First-principles data

substitutional indium (In_Hf) near the interface in an amorphous HfO2-on-InGa3Zn2O8 stack, both layers amorphous (z = 1.4 Å into a-HfO2 (z = 0 at interface 2), bonding neighbors: 6 O) was studied in HSE06 hybrid DFT (remark: one site in one model; a metastable level; the glass itself may hold the carrier; this method missed its lab check), where its transition level above valence band of amorphous InGa3Zn2O8 (0/-1) equals 0.97 eV, its transition level below conduction band of amorphous InGa3Zn2O8 (0/-1) equals 1.89 eV, its transition level above valence band of amorphous HfO2 (0/-1) equals 0.89 eV and its transition level below conduction band of amorphous HfO2 (0/-1) equals 4.66 eV.
Within PBEsol ΔSCF on r2SCAN+rVV10 geometries, an F atom (bonded to C; one of 3 alike) of intact adsorbed CF4 on bare monoclinic ZrO2(-111) (coverage 0.75 per nm²) (remark: not checked against measurements) is found to have a core-level F 1s binding-energy shift (relative to F bonded to C in gaseous CF4) of -0.33 eV.
Ni substituting for Ga at an undissociated screw dislocation in cubic GaP (space group F-43m) (Burgers vector 1/2⟨110⟩, line along ⟨110⟩, core structure: glide set, reconstructed with a double period, one defect per 15.4 Å of line) was studied in r2SCAN meta-GGA (remark: this method missed its lab check in Si), where its binding energy to the dislocation (positive if they attract, Fermi level 0.16 eV above the valence band) equals 0.86 eV and its binding energy to the dislocation (positive if they attract, Fermi level 1.38 eV above the valence band) equals 0.78 eV.
Within r2SCAN on PBEsol geometries, random substitution of copper by germanium in cubic Cu (space group Fm-3m) (c = 12.0/100 per lattice site) is found to have a rough share of the projected density of states at the Fermi level (on Cu) of 88 % and a rough share of the projected density of states at the Fermi level (on Ge) of 12 %.
Within HISS, the O interstitial near the amorphous Al2O3/bixbyite In2O3(001) interface (0.0 Å into the amorphous Al2O3 from interface 2, bonded to 1 Al + 1 In + 1 O at charge +2, bonded to 4 In at charge -2) (remark: one site in one model; the defect moves or rebonds away from this site; its depth differs with its charge; the same calculation in HSE06 missed its lab check) is found to have an effective correlation energy U (charge 0) of 2.30 eV and an effective correlation energy U (charge -1) of -1.15 eV.
Within r2SCAN+rVV10 + harmonic transition-state theory on rescaled r2SCAN geometries and vibrations, nitrogen hopping between interstitial positions in cubic AlNi3 (space group Pm-3m) (exposed to NH3 and H2 at 1 bar each, extrapolated from infinite dilution, ignoring compound formation) (remark: not checked against measurements; run without spin, though r2SCAN would give the crystal moments; beyond the dilute limit, so only a formal value) is found to have a log10 of the permeability in atoms/(m s) (400 °C) of 4.4 and a log10 of the permeability in atoms/(m s) (800 °C) of 12.0.
An oxygen interstitial in bixbyite O3Y2 (overall spin moment 0 μB when the defect charge is 0, 1 μB when it is -1, metastable arrangement when it is 0) was studied in HISS (remark: a lower electronic state was found; one charge is never the lowest (negative U); one vibration describes it poorly; the host also self-traps holes; from an extrapolated curve; such barriers missed their lab check, and real ones can be far lower), where its Marcus capture barrier (hole capture at charge -1) equals 0.12 eV.
an additional rhodium atom in an amorphous Si-rich SiN:H matrix with 13 atomic percent hydrogen (mean of per-cell minimum-energy sites) was studied in r2SCAN+rVV10 on r2SCAN geometries (remark: not checked against measurements; the glass is a bond-switching model), where its transition level above valence band (+1/0) equals 0.83 eV and its transition level above valence band (0/-1) equals 0.97 eV.